DFT results

[r2SCAN ΔSCF on r2SCAN+rVV10 geometries] bare, unpassivated (110) RuAl, surface Ru atom (bonded to 6 Al and 4 Ru, and to S of the adsorbate; 0.1 Å above the adsorbate-free surface's top heavy atom; one of 2 alike) beside reacted COS (split into CO (on Ru) and S (on Al and Ru)), coverage 1.00 per nm² (remark: its lab check passed, but had no case like this; its calibration, in a metal, may not carry over; other products may be lower): Ru 3d5/2 core-level binding energy relative to EF (calibrated against one experimental peak) = 278.99 eV
[PBEsol ΔSCF on r2SCAN+rVV10 geometries] O-precovered Ru(0001) (0.25 ML, hcp sites, 2×2), surface Ru atom (bonded to H and 9 Ru, and to C of the adsorbate; 1.2 Å below the adsorbate-free surface's top heavy atom) beside intact adsorbed Pt(MeCp)Me3, coverage 0.99 per nm² (remark: its lab check passed, but had no case like this; partly dissociated, with a bond stretched by over 18%): Ru 3d5/2 core-level binding energy relative to EF (calibrated against one experimental peak) = 279.70 eV, binding energy offset of the ruthenium 3d5/2 photoemission peak from the substrate's own peak = -0.29 eV